DFT results

- intermetallic Nb5Ir (space group Cmmm): r²SCAN formation energy from the elements -0.27 eV/atom
- scandium(III) selenide (space group R-3c): r²SCAN formation energy from the elements -1.92 eV/atom
- CaY2SnO6 (space group R-3): r²SCAN formation energy from the elements -3.09 eV/atom
- Sr2Pt8P (strontium platinum phosphide) (space group Amm2): r²SCAN formation energy from the elements -0.79 eV/atom
- PmTb4N5 (promethium terbium nitride) (space group I4/m): r²SCAN formation energy from the elements -1.88 eV/atom
- Sn3TeSe2 (space group P-3m1): r2SCAN+rVV10 formation energy from the elements -0.38 eV/atom
- Ca2Ni7GaP3 (space group I-4m2): r²SCAN formation energy from the elements -0.71 eV/atom
- Y4NCl6 (space group Pbam): r2SCAN+rVV10 formation energy from the elements -2.36 eV/atom
- Ta2S3 (tantalum sulfide) (space group P2_1/m): r²SCAN formation energy from the elements -1.15 eV/atom
- NiP2TeO8 (space group P-1): r2SCAN+U formation energy from the elements -1.91 eV/atom
- Sr3As2 (space group I-42d): r2SCAN+rVV10 formation energy from the elements -1.34 eV/atom; vs measured: Sr3As2 (phase not stated): formation enthalpy = -147.3 kcal/mol (298 K)
- CaBi2RhO6 (space group P21/c): r²SCAN formation energy from the elements -1.57 eV/atom
- Y3Rh7As4 (yttrium rhodium arsenide) (space group C2/m): r²SCAN formation energy from the elements -0.99 eV/atom
- KVNiAs2 (potassium vanadium nickel arsenide) (space group I-4m2): r²SCAN formation energy from the elements -0.58 eV/atom
- intermetallic FePd7Cu4 (space group P-3m1): r²SCAN formation energy from the elements -0.10 eV/atom
- C15H12AgN3O3S (space group P-1): r2SCAN+rVV10 formation energy from the elements -0.04 eV/atom